DFT results

Q: What does LDA on r²SCAN+rVV10 geometries give for ferroelectric orthorhombic (Pca2_1) Hf0.5Zr0.5O2(111) sandwiched between short-circuited Ir(111) electrodes (6 cation planes thick, ordered alloy, fcc Ir strained to fit the film, abrupt single-domain model, polarization counted from cubic fluorite, with 1/2 O removed and 1/2 N added for each outermost cation at its top interface, polarized away from the top interface) (remark: the same calculation in HSE06 missed its lab check)?
A: The n-type SBH (polarization away from the interface) is 1.66 eV, the EC − EF at the interface that the polarisation points towards is 1.91 eV, the Φp (P pointing away from the interface) is 2.31 eV and the hole barrier height for polarization directed toward the interface is 2.06 eV.

Q: What does r²SCAN+rVV10 give for the Pt(111)/wz-Al0.67Sc0.33N(0001)/Pt(111) heterostructure under short-circuit conditions (8 cation planes thick, ordered alloy with zigzag chains of the rarer cation, fcc Pt strained to fit the film, abrupt single-domain model, with Al in place of the metal of the electrode's first plane at its top interface, polarized toward the top interface) (remark: the same calculation in HSE06 missed its lab check; an electrode reconstructed)?
A: The n-type SBH (polarization away from the interface) is 1.77 eV, the EC − EF at the interface that the polarisation points towards is 1.38 eV, the Φp (P pointing away from the interface) is 1.43 eV and the hole barrier height for polarization directed toward the interface is 1.82 eV.

Q: What does PBEsol on r²SCAN+rVV10 geometries give for the Mo(110)/wz-Al0.67Sc0.33N(0001)/Mo(110) heterostructure under short-circuit conditions (8 cation planes thick, ordered alloy with zigzag chains of the rarer cation, bcc Mo strained to fit the film, single domain, with Ti in place of the metal of the electrode's first plane at its top interface, polarized away from the top interface) (remark: the same calculation in HSE06 missed its lab check)?
A: The n-type SBH (polarization away from the interface) is 0.36 eV, the EC − EF at the interface that the polarisation points towards is 1.22 eV, the Φp (P pointing away from the interface) is 2.52 eV and the hole barrier height for polarization directed toward the interface is 1.67 eV.

Task: estimate the PBEsol on r²SCAN+rVV10 geometries result for a shorted capacitor of wurtzite Al0.67Sc0.33N (0001) on Mo(110) and under Ru(0001) (8 cation planes thick, ordered alloy with zigzag chains of the rarer cation, bcc Mo and hcp Ru strained to fit the film, abrupt single-domain model, polarized away from the top interface) (remark: the same calculation in HSE06 missed its lab check).
Answer: n-type SBH (polarization away from the interface) 1.27 eV, EC − EF at the interface that the polarisation points towards 1.10 eV, Φp (P pointing away from the interface) 1.50 eV and hole barrier height for polarization directed toward the interface 1.68 eV